CdI2-type platinum(IV) selenide, +1.5% isotropic strain within the (0001) plane by LDA → DOS within ~0.2 eV of EF 0.258 states/eV per atom
La₂RuAlO₆ in P4/mmm, at p = 12 GPa by GGA-PBEsol → DOS within ~0.2 eV of EF 0.336 states/eV per atom, maximum site-projected spin moment 0.028 μ_B